MnNb₂B₂ (space group #127) was studied in r²SCAN, for the best-conducting or the mean polarisation (remark: above a zero of ε1 at 0.49 eV that is too damped to count), where its energy of the first plasmon for the polarisation of highest conductivity or averaged over polarisations equals 22.62 eV.
Within r²SCAN+rVV10, gamma-tantalum oxide nitride is found to have a ΔE_f of -2.17 eV per atom.
Within r2SCAN, the (30-31) face of Sn₂InFe₃ (space group #191) is found to have a surface energy of 1.19 J/m².
Within r²SCAN, static, by perturbation theory, (C₄H₃O₂N₂F)(C₂H₃OF₃) (space group #4) is found to have a maximum static SHG coefficient for parallel polarizations of 0.75 pm/V and a static powder d_eff of 0.439 pm/V.